Calculations on barium lanthanum ruthenium oxide (Ba2LaRuO6) (space group #2) (-0.5% biaxial strain in the (100) plane) with DFT (PBEsol) (remark: not the ground state) yield a net moment of 0.30 μB per atom.